Computed values

We ran rev-vdW-DF2//r²SCAN+rVV10 on the reaction Si2Cl6 → SiCl3* + SiCl3* (dissociative adsorption; SiCl3 = trichlorosilyl) on Ru(0001), with a quarter layer of O in hcp hollows (2×2) (1.01 nm² cell) (remark: not checked against measurements) and found that its reaction energy (from the separated reactants to the product) is -2.82 eV.